* trigonal CdNaRbF6 (space group P312, no. 149): LDA (remark: doubtful: it relaxed to a cell whose proportions differ from the given one's by over 8%) energy of formation -2.1 eV per atom
* rhombohedral Al4P3As (space group R3m, no. 160), -1% (0001) biaxial strain: r2SCAN (remark: without LO-TO splitting) top optical phonon 471 cm⁻¹